Calculated properties

At the PBEsol level, ordered Sc0.6Al0.4N (Immm) shows a ρ of 4.258 g/cc, a nearest-neighbor distance averaged over all atoms of 2.106 Å, a cell parameter a of 3.034 Å, a unit cell dimension b of 4.389 Å, a c-axis lattice parameter of 15.16 Å and a mean interatomic distance between aluminum and its 6 nearest neighbouring atoms of 2.107 Å.
At the PBE level, L21 CuAuZn2 shows a ρ of 11.02 g/cc, a nearest-neighbor distance averaged over all atoms of 2.675 Å, a cell parameter a of 6.178 Å, a mean interatomic distance between copper and its 8 nearest neighbouring atoms of 2.675 Å and a mean interatomic distance between gold and its 8 nearest neighbouring atoms of 2.675 Å. In the lab, it shows a = 6.127 Å (β″, Heusler (Cu2MnAl type), alloy 25.22 Au, 24.72 Cu, 50.06 at.% Zn).
At the PBEsol level, ordered Hf0.25Zr0.25Ti0.5O2 (Pm) shows a ρ of 3.695 g/cc, a nearest-neighbor distance averaged over all atoms of 1.884 Å, a cell parameter a of 6.182 Å, a unit cell dimension b of 3.848 Å, a c-axis lattice parameter of 9.326 Å and a lattice parameter β (conventional cell) of 91.54 deg.
According to PBEsol, ordered Cs0.5Rb0.5Ag2I3 (Amm2) has a ρ of 5.157 g/cc, a nearest-neighbor distance averaged over all atoms of 2.971 Å, a cell parameter a of 5.799 Å, a unit cell dimension b of 11.20 Å, a c-axis lattice parameter of 14.00 Å and a mean interatomic distance between cesium and its 8 nearest neighbouring atoms of 3.902 Å.
According to PBEsol, ordered InSb0.2P0.2As0.6 (P1) has a ρ of 5.477 g/cc, a nearest-neighbor distance averaged over all atoms of 2.615 Å, a mean interatomic distance between phosphorus and its 4 nearest neighbouring atoms of 2.564 Å and a mean interatomic distance between antimony and its 4 nearest neighbouring atoms of 2.797 Å.
According to PBEsol, Cs2AgInBr5Cl (I4mm) has a ρ of 4.829 g/cc, a nearest-neighbor distance averaged over all atoms of 2.881 Å, a cell parameter a of 7.713 Å, a c-axis lattice parameter of 10.68 Å, a mean interatomic distance between bromine and its 2 nearest neighbouring atoms of 2.731 Å and a mean interatomic distance between chlorine and its 2 nearest neighbouring atoms of 2.598 Å.
According to r²SCAN, Mg3Zn2CdO6 (Pm) has a ρ of 4.552 g/cc, a nearest-neighbor distance averaged over all atoms of 1.984 Å, a cell parameter a of 5.674 Å, a unit cell dimension b of 3.275 Å, a c-axis lattice parameter of 8.089 Å and a lattice parameter β (conventional cell) of 90.16 deg.
According to PBEsol, α-quartz SiO2 has a ρ of 2.578 g/cc, a nearest-neighbor distance averaged over all atoms of 1.621 Å, a cell parameter a of 4.958 Å, a c-axis lattice parameter of 5.452 Å and a mean interatomic distance between silicon and its 4 nearest neighbouring atoms of 1.623 Å. As measured, it has a density of 2.651 g/cm³ (β-quartz (low-temperature, trigonal), single crystal, 293 K) and a = 4.913, c = 5.405 Å (α-quartz).
At the PBEsol level, ScGa2AlO6 (R3) shows a ρ of 5.149 g/cc, a nearest-neighbor distance averaged over all atoms of 1.926 Å, a cell parameter a of 5.025 Å, a c-axis lattice parameter of 13.60 Å and a mean interatomic distance between gallium and its 6 nearest neighbouring atoms of 2.022 Å.
At the r²SCAN level, ferroelectric LiTaO3 (R3c) shows a ρ of 7.439 g/cc, a nearest-neighbor distance averaged over all atoms of 1.940 Å, a cell parameter a of 5.139 Å and a mean interatomic distance between tantalum and its 6 nearest neighbouring atoms of 1.994 Å. As measured, it has a density of 7.46 g/cm³ (trigonal (3m), single crystal) and a = 5.154, c = 13.784 Å (rhombohedral R3c).
At the PBEsol level, Na2PdAuPb2 (F222) shows a ρ of 9.263 g/cc, a nearest-neighbor distance averaged over all atoms of 2.920 Å, a mean interatomic distance between gold and its 10 nearest neighbouring atoms of 2.941 Å and a mean interatomic distance between palladium and its 10 nearest neighbouring atoms of 2.941 Å.
According to PBE, YInSc4AlN7 (Imm2) has a ρ of 5.077 g/cc, a nearest-neighbor distance averaged over all atoms of 2.224 Å, a cell parameter a of 3.217 Å, a unit cell dimension b of 4.609 Å, a c-axis lattice parameter of 22.44 Å and a mean interatomic distance between yttrium and its 6 nearest neighbouring atoms of 2.319 Å.